Computed values

When ScPt2Ag (P4/mmm) is calculated with r²SCAN (remark: doubtful), the density of states within about 0.2 eV of the Fermi level is 0.298 states/eV per atom and the mean Fermi velocity is 4.368 10⁵ m/s.

When SrPd2GeP (I4mm) is calculated with HSE06, the volume is 18.6 Å³/atom.

When GeTiO4 (P2/c) is calculated with GGA-PBEsol, the shear modulus (Hill average) is 111.8 GPa, the Young's modulus (Hill average) is 289.2 GPa, the Poisson's ratio (Hill average) is 0.293, the longitudinal speed of sound in a polycrystal is 8.533 km/s and the transverse speed of sound in a polycrystal is 4.614 km/s.

We ran r²SCAN+D3(BJ)-ATM on ordered Ca0.25Sr0.75S (P4/mmm) (ε_biax = +3% in the (100) plane) and found that its energy relative to the unstrained cell is 16.02 meV/atom and its mean in-plane stress, positive in tension is 3.139 GPa.

We ran r²SCAN on Nb5Mo (Cmmm) (-3.6% [010] uniaxial strain) and found that its lowest optical phonon at the zone centre (negative if imaginary) is 128.3 cm⁻¹.

We ran r²SCAN on PbGe7 (I-42m) and found that its density of states within about 0.2 eV of the Fermi level is 0.022 states/eV per atom.

We ran HSE06 on Li3NbO4 (I4/mmm) (ε_biax = +0.75% in the (110) plane) and found that its computed band gap is 2.68 eV.

When SrHgSi (P63/mmc) (+0.8% [0001] uniaxial strain) is calculated with r²SCAN, the lowest optical phonon at the zone centre (negative if imaginary) is 50.51 cm⁻¹.

When galena (PbS) (ε_biax = -1% in the (111) plane) is calculated with r²SCAN0, the computed band gap is 1.46 eV. As measured, unstrained PbS (galena, Fm-3m) has a band gap of 0.4 eV.

When CsCaP (P4/nmm) (at 8 GPa) is calculated with LDA (remark: without LO-TO splitting), the top optical phonon is 322 cm-1.

When La2AsSe (P4/mmm) is calculated with HSE06, the elastic constant C13 is 22.36 GPa, the elastic constant C33 is 177.8 GPa, the elastic constant C44 is 28.85 GPa, the Poisson's ratio (Hill average) is 0.255, the longitudinal speed of sound in a polycrystal is 4.582 km/s and the transverse speed of sound in a polycrystal is 2.629 km/s.

When C3ClN (P21/m) is calculated with r²SCAN+rVV10+SOC (remark: doubtful), the hole mass (harmonic mean over directions) is 1.439 m_e.